| crystal | space group | case | theory | remark | result |
|---|---|---|---|---|---|
| amorphous InGaZnO4 of low density (4.75 g/cm³) | - | O atom (neighbours Zn at 1.86 Å (which has 3 O), Zn at 1.90 Å (4 O), In at 2.16 Å (6 O); 2.95 Å from the defect) at an O vacancy holding one H (charge -1; as H on metal; the missing O was bonded to 1 In and 2 Ga; nearest metals Ga at 1.6 Å, Ga at 1.8 Å, In at 2.3 Å, Zn at 3.2 Å and Zn at 3.2 Å) | LAK on r2SCAN geometries | such values missed their lab check; a learned potential made the glass; metals trap two of the electrons, and in HSE06 such forms are almost never as stable as charge +1 | quadrupole coupling C_Q of ¹⁷O -2.07 MHz; field-gradient asymmetry η 0.67 |
| gaseous NiCl2(NCMe) | - | name: (acetonitrile)dichloronickel | ωB97M-V//ωB97X-D3(BJ) | the singlet is spin-contaminated, so the true gap is probably about twice this | electronic energy of the singlet relative to the triplet 0.56 eV |
| the reaction CHCC* → CCC* + H* on Mo(111) | - | - | optB88-vdW//rev-vdW-DF2 | not checked against measurements | reaction energy (each species adsorbed separately) 0.56 eV |
| amorphous oxide with a metal composition of In:Ga:Zn = 1:3:6 | - | O atom (neighbours Ga at 1.94 Å (which has 5 O), Zn at 1.95 Å (3 O), Zn at 2.05 Å (5 O), In at 2.23 Å (6 O); 3.09 Å from the defect) at an O vacancy (charge +1; the missing O was bonded to 1 Ga and 3 Zn; nearest metals Zn at 1.8 Å, Zn at 2.1 Å, Zn at 2.3 Å, Ga at 2.7 Å and Zn at 2.9 Å) | LAK on r2SCAN geometries | not checked against measurements; a learned potential made the glass; this form is never the stable one in HSE06 | isotropic ¹⁷O hyperfine coupling -40.1 MHz; principal ¹⁷O hyperfine value (smallest in size) -31.2 MHz; principal ¹⁷O hyperfine value (middle in size) -31.4 MHz; principal ¹⁷O hyperfine value (largest in size) -57.6 MHz |
| the aqueous cleavage of the Si-O bond of Si(OH)3-OSiH3 (a cluster model of SiO2) by HCl | - | 3 further explicit waters, etchant at 1 mol/L, its parts already together, associative path | PBE0-D3(BJ)/SMD//B3LYP-D4 | this method missed its lab check; the change with temperature is unreliable | log10 of the Eyring rate per bond in s⁻¹ (80 °C, 1 mol/L of preassociated etchant) -2.4 |
| perovskite (SrTiO3)_4 containing 1 substitutional Ba at Sr positions | - | (111) film at +2% biaxial strain, space group Pm, pseudocubic axes a ≤ b ≤ c, single domain at 0 K and fixed strain | PBEsol | the same calculation in r2SCAN+rVV10 missed its lab check; for one orientation of the dopants; the cell is polar, so this may be a frozen ferroelectric's response; r2SCAN+rVV10 missed a lab check of how strain shifts anatase's soft mode; omits the quantum motion that keeps real SrTiO3 non-polar | polarization induced by 1 MV/cm (normal to the film, in the softer sense) 6.53 μC/cm²; energy density stored at 1 MV/cm (normal to the film, in the softer sense) 3.35 J/cm³ |
| outward diffusion of N at the Al(111) surface | - | 2.0 N atoms/nm², from its most stable site up to 2.15 Å deep to that on the surface | BEEF-vdW on rescaled rev-vdW-DF2 geometries | a lower route may have been missed | overall barrier (without zero-point energy) 1.03 eV |
| wurtzite GaN | P63mc | Co on Ga's site, charge -1, spin 3/2, about C3v symmetry, nucleus: Ga with 4 N at 1.95 to 1.97 Å, 5.17 Å from the atom with the most spin | r2SCAN on HSE06 geometries | the isotropic part lacks core polarization; in a test radical the isotropic part was over 25% off the all-electron value | isotropic ⁶⁹Ga hyperfine coupling a -1.00 MHz; axial ⁶⁹Ga hyperfine coupling b (A∥ = a + 2b) 0.14 MHz |
| 4H-SiC | P63mc | Nb on Si's site, on the quasi-cubic site of Si, net spin 0 μB at charge +1 and 1 μB at charge 0 | HISS | such barriers missed their lab check, and real ones can be far lower | Marcus capture barrier (electron capture at charge +1) 0.64 eV; classical capture barrier from the configuration-coordinate curves (hole capture at charge 0) 2.30 eV; Marcus capture barrier (hole capture at charge 0) 2.27 eV |
| pre-reactive complex in the gas-phase reaction of Hf(CH3CH2NCH3)4 with SiH3OH to give Hf(CH3CH2NCH3)3(OSiH3) and CH3CH2NHCH3 | - | singlet; second reactant: a molecular model of a lone silanol, in its smallest model; surface modeled: silica | PW6B95-D3(BJ)//ωB97X-D3(BJ) | not checked against measurements | enthalpy at 298 K relative to the separated reactants -64.7 kJ/mol |
| Ru(0001) slab with an ordered (2×2) overlayer of O adatoms in threefold hcp positions (¼ monolayer) | - | Si atom (in H4NSi3; bonded to 2 H and N, and to Ru of the surface) of reacted trisilylamine (split into H4NSi3 (on O and Ru) and 5 × H (on Ru)), surface concentration Γ = 0.99 nm⁻² | r2SCAN on r2SCAN+rVV10 geometries | other products may be lower | Bader charge of Si (ground state) 2.27 e; Bader charge of Si (with the core hole, counting its charge) 1.46 e; adsorbate's gain of Bader electrons with the core hole (which overstates the charge transfer) 1.12 |
| ZrO2 | P42/nmc | tetragonal structure, in shear on (010) along [100], other stresses relaxed | r²SCAN | past the first instability in r2SCAN | strain normal to the plane (at 10.5% shear strain) 0.9 %; strain normal to the plane (at 14% shear strain) 1.8 %; strain normal to the plane (at 17.5% shear strain) 3.4 %; strain normal to the plane (at 19.5% shear strain) 4.6 %; strain normal to the plane (at 21% shear strain) 5.7 %; strain normal to the plane (at 21.9% shear strain) 6.4 % |
| gaseous RuEt(CO)2⁻ | - | singlet, anion of: dicarbonyl(ethyl)ruthenium | ωB97X-D3(BJ) | - | zero-point energy 2.178 eV |
| gas-phase ion-pair formation e⁻ + OMCTS → C7H21O4Si4⁺ (SMILES C[Si]1O[Si](C)(C)O[Si](C)(C)O[Si](C)(C)O1) + CH3⁻ + e⁻ | - | parent molecule: octamethylcyclotetrasiloxane | PBE0-D3(BJ)//ωB97X-D3(BJ) | not checked against measurements | thermochemical threshold energy at 0 K 9.60 eV |
| polar orthorhombic (Pca21) HfO2 with Y on 6.25% of the cation sites, compensating vacancies on 1.56% of the O sites and uncompensated vacancies on 1.56% of the O sites | - | stress-free, one quasi-random Hf30Y2O62 cell, single domain, axis 1 the long one and 3 along the polarization as counted from fluorite | r²SCAN | not checked against measurements | piezoelectric constant d33 -2.0 pm/V; piezoelectric constant d31 -2.8 pm/V; piezoelectric constant d32 -1.7 pm/V; piezoelectric constant d15 -2.8 pm/V; piezoelectric constant d24 7.1 pm/V; piezoelectric constant d33,f of a clamped film (along c) -3.33 pm/V |
| H-terminated Si(001)-(2×1) except at the reaction site | - | reaction SiH2Cl2(g) → SiHCl2* + H* (dissociative adsorption) at the two atoms of one dimer (bare Ge and bare Ge), 2.36 nm² surface cell | r2SCAN+rVV10 | this method missed its lab check on barriers | activation barrier (from the adsorbed state) 0.46 eV; transition-state energy (relative to the separated reactants) 0.03 eV; reverse barrier 1.95 eV; overall barrier (largest rise from any state to a later one) 0.46 eV |